{"compound": "monoclinic calcium nickel hafnium oxide Ca2NiHfO6", "space_group": "#14", "system": "(001) surface, spin polarization neglected", "method": "r²SCAN", "remark": "may be polar", "surface energy [J/m²]": 1.74}